Computed values

formula & case & functional & Wiberg bond order from Co to the ligand's ring N & lowest Wiberg bond order from Co to water & highest Wiberg bond order from Co to water \\
\hline
Co(C$_2$H$_3$N$_4$)(H$_2$O)$_5$⁺ (aq) & octahedral, quartet, ligand bound by 1 ring N; ligand, in any protonation state: 3-amino-1,2,4-triazole & ωB97M-V/SMD//B3LYP-D4 with no outer waters & 0.25 & 0.14 & 0.16 \\
[Co(C$_3$H$_4$N$_2$)(H$_2$O)$_5$]3+ in water & octahedral, singlet, ligand bound by 1 ring N, protonated at ring N; ligand, in any protonation state: pyrazole & ωB97M-V/SMD//B3LYP-D4 with no outer waters & 0.47 & 0.30 & 0.36 \\
[Co(C$_3$H$_3$NS)(H$_2$O)$_5$]²⁺ in aqueous solution & octahedral, quartet, ligand bound by 1 ring N; ligand, in any protonation state: thiazole & ωB97M-V/SMD//B3LYP-D4 with no outer waters & 0.21 & 0.15 & 0.16 \\